DFT results

Q: What does r2SCAN give for a neutral N interstitial in CoC6N6H3 in P-31m (32-atom cell, from the pure elements)?
A: The formation energy E_f is 5.20 eV.